Computed values

Formula & Case & Method & Remark & ⁶⁹Ga Fermi-contact hyperfine constant [MHz] & Principal value of A(⁶⁹Ga) with the smallest magnitude [MHz] & Gallium-69 principal hyperfine parameter A of intermediate magnitude [MHz] & Principal ⁶⁹Ga HFCC (largest in magnitude) [MHz] \\
\hline
amorphous 1:2:1 indium-gallium-zinc oxide & Ga atom (neighbours O at 1.81, 1.82 and 1.90 Å; nearest metal Zn at 2.78 Å; 1.78 Å from the defect) with the most spin in its sphere at an O vacancy (charge +1; the missing O was bonded to 1 In, 2 Ga and 1 Zn; nearest metals Ga at 1.8 Å, In at 1.9 Å, Ga at 2.1 Å, Zn at 2.5 Å and Zn at 3.5 Å) & HSE06 on r²SCAN geometries & not checked against measurements; a learned potential made the glass; this method's Ga and In couplings were 30 to 70% too small in two measured radicals; the isotropic part lacks core polarization; this form is never the stable one in HSE06 & 965 & 898 & 904 & 1093 \\
InGaZnO4 quenched into the amorphous state at 270 K ps⁻¹ & Ga atom (neighbours O at 1.86, 1.92, 1.95, 2.01 and 2.10 Å; nearest metal Ga at 3.01 Å; 4.83 Å from the defect) at an O vacancy holding one H (charge 0; as H on metal; the missing O was bonded to 1 In, 1 Ga and 2 Zn; nearest metals Zn at 1.7 Å, In at 2.1 Å, Ga at 2.3 Å, Zn at 2.4 Å and In at 3.4 Å) & LAK on r²SCAN geometries & not checked against measurements; a learned potential made the glass; it may ionize in a larger cell; the isotropic part lacks core polarization; this form is never the stable one in HSE06 & 87.7 & 85.7 & 85.9 & 91.6 \\
amorphous InGaO_x (In/Ga = 1/5) & Ga atom (neighbours O at 1.90, 1.90, 1.97, 1.99 and 2.02 Å; nearest metal Ga at 2.88 Å; 5.86 Å from the defect) at an O vacancy holding one H (charge 0; as H on metal; the missing O was bonded to 3 Ga; nearest metals Ga at 1.7 Å, Ga at 1.9 Å, Ga at 2.2 Å, In at 3.1 Å and Ga at 3.4 Å) & LAK on r²SCAN geometries & not checked against measurements; a learned potential made the glass; the isotropic part lacks core polarization; this form is never the stable one in HSE06 & 158 & 152 & 152 & 168 \\
amorphous 1:3:2 indium-gallium-zinc oxide & Ga atom (neighbours O at 1.81, 1.85 and 1.85 Å; nearest metal In at 2.83 Å; 2.79 Å from the defect) with the most spin in its sphere at an O vacancy holding one H (charge 0; as H on metal; the missing O was bonded to 2 Ga and 1 Zn; nearest metals Ga at 1.7 Å, Zn at 2.0 Å, Ga at 2.8 Å, Ga at 3.3 Å and Ga at 3.3 Å) & r2SCAN & not checked against measurements; a learned potential made the glass; it may ionize in a larger cell; this method's Ga and In couplings were 30 to 70% too small in two measured radicals; the isotropic part lacks core polarization; this form is never the stable one in HSE06 & 1873 & 1810 & 1813 & 1995 \\
amorphous GaZnO_x (Ga/Zn = 1/2) & Ga atom (neighbours O at 1.84, 1.84, 1.86 and 1.88 Å; nearest metal Zn at 2.75 Å; 4.42 Å from the defect) at an O vacancy (charge +1; the missing O was bonded to 4 Zn; nearest metals Zn at 1.7 Å, Zn at 2.1 Å, Zn at 2.1 Å, Zn at 2.6 Å and Zn at 3.2 Å) & HSE06 on r²SCAN geometries & not checked against measurements; a learned potential made the glass; this method's Ga and In couplings were 30 to 70% too small in two measured radicals; the isotropic part lacks core polarization; this form is never the stable one in HSE06 & 110 & 105 & 105 & 119 \\
amorphous In-Ga-Zn oxide (In:Ga:Zn = 1:3:6) & Ga atom (neighbours O at 1.83, 1.84 and 1.88 Å; nearest metal Ga at 2.78 Å; 1.69 Å from the defect) with the most spin in its sphere at an O vacancy (charge +1; the missing O was bonded to 2 Ga and 1 Zn; nearest metals Ga at 1.7 Å, Ga at 1.8 Å, Zn at 2.6 Å, Zn at 3.2 Å and Ga at 3.3 Å) & r2SCAN & not checked against measurements; a learned potential made the glass; this method's Ga and In couplings were 30 to 70% too small in two measured radicals; the isotropic part lacks core polarization; this form is never the stable one in HSE06 & 803 & 744 & 746 & 919 \\
amorphous Ga2O3 & Ga atom (neighbours O at 1.90, 1.94, 1.95, 1.97, 1.99 and 2.21 Å; nearest metal Ga at 2.94 Å; 4.88 Å from the defect) at an O vacancy (charge +1; the missing O was bonded to 3 Ga; nearest metals Ga at 1.9 Å, Ga at 2.0 Å, Ga at 2.2 Å, Ga at 3.1 Å and Ga at 3.3 Å) & LAK on r²SCAN geometries & not checked against measurements; a learned potential made the glass; the isotropic part lacks core polarization; this form is never the stable one in HSE06 & 49.8 & 47.8 & 48.2 & 53.5 \\
amorphous GaZnO_x (Ga/Zn = 5/1) & Ga atom (neighbours O at 1.80, 1.84, 1.85 and 1.88 Å; nearest metal Ga at 3.09 Å; 4.49 Å from the defect) at an O vacancy holding one H (charge 0; as H on metal; the missing O was bonded to 3 Ga; nearest metals Ga at 1.7 Å, Ga at 1.9 Å, Ga at 2.1 Å, Ga at 3.4 Å and Ga at 3.5 Å) & HSE06 on r²SCAN geometries & not checked against measurements; a learned potential made the glass; it may ionize in a larger cell; this method's Ga and In couplings were 30 to 70% too small in two measured radicals; the isotropic part lacks core polarization; this form is never the stable one in HSE06 & 195 & 190 & 190 & 206 \\
amorphous GaZnO_x (Ga/Zn = 1/1) & Ga atom (neighbours O at 1.88, 1.89, 1.95, 1.99 and 2.00 Å; nearest metal Ga at 3.11 Å; 5.58 Å from the defect) at an O vacancy holding one H (charge 0; as H on metal; the missing O was bonded to 2 Ga and 1 Zn; nearest metals Zn at 1.9 Å, Ga at 1.9 Å, Ga at 2.3 Å, Zn at 3.3 Å and Ga at 3.3 Å) & HSE06 on r²SCAN geometries & not checked against measurements; a learned potential made the glass; this method's Ga and In couplings were 30 to 70% too small in two measured radicals; the isotropic part lacks core polarization; this form is never the stable one in HSE06 & -15.8 & -15.4 & -15.9 & -16.1 \\
amorphous InGaO_x (In/Ga = 1/2) & Ga atom (neighbours O at 1.85, 1.86 and 1.89 Å; nearest metal Ga at 2.99 Å; 1.91 Å from the defect) with the most spin in its sphere at an O vacancy (charge +1; the missing O was bonded to 3 Ga; nearest metals Ga at 1.9 Å, Ga at 2.0 Å, Ga at 2.5 Å, In at 3.2 Å and Ga at 3.3 Å) & LAK on r²SCAN geometries & not checked against measurements; a learned potential made the glass; it may ionize in a larger cell; the isotropic part lacks core polarization; this form is never the stable one in HSE06 & 2871 & 2798 & 2799 & 3017 \\
amorphous In-Ga-Zn oxide (In:Ga:Zn = 2:1:1) & Ga atom (neighbours O at 1.81, 1.81 and 1.85 Å; nearest metal Zn at 2.62 Å; 2.45 Å from the defect) with the most spin in its sphere at an O vacancy holding one H (charge 0; as H on metal; the missing O was bonded to 3 In and 1 Ga; nearest metals In at 1.8 Å, In at 2.4 Å, Ga at 2.5 Å, In at 3.5 Å and In at 3.6 Å) & HSE06 on r²SCAN geometries & not checked against measurements; a learned potential made the glass; this method's Ga and In couplings were 30 to 70% too small in two measured radicals; the isotropic part lacks core polarization; this form is never the stable one in HSE06 & 1058 & 989 & 991 & 1195 \\
amorphous GaZnO_x (Ga/Zn = 2/1) & Ga atom (neighbours O at 1.83, 1.86 and 1.88 Å; nearest metal Ga at 3.12 Å; 1.86 Å from the defect) with the most spin in its sphere at an O vacancy (charge +1; the missing O was bonded to 3 Ga; nearest metals Ga at 1.9 Å, Ga at 2.1 Å, Ga at 2.4 Å, Ga at 2.8 Å and Zn at 3.1 Å) & r2SCAN & not checked against measurements; a learned potential made the glass; this method's Ga and In couplings were 30 to 70% too small in two measured radicals; the isotropic part lacks core polarization; this form is never the stable one in HSE06 & 1789 & 1729 & 1729 & 1910 \\